Calculated properties

Formula  Symmetry  Functional  Calculated largest E$_{g}$ near the Fermi energy [eV]  Calculated energy separation between the highest filled and lowest empty states [eV]
YPS  Pnma  HISS  1.148  1.148
SrHOBr  C2/m  DD-RSH-CAM  7.751  7.751